Calculated properties

amorphous Ti47Zn34Nb19 oxide by r2SCAN+rVV10 (remark: a learned potential made the glass) => material density 4.592 g/cm^3, Young's modulus 104.891 GPa, ⟨CN_cation⟩ 5.226, avg. bond length 1.958 Å, formation energy per atom -2.775 eV/atom